Simulation summary

Ga$_2$InP$_2$As (space group No. 156), at 4 gigapascals
functional: r²SCAN
computed band gap: 0.90 eV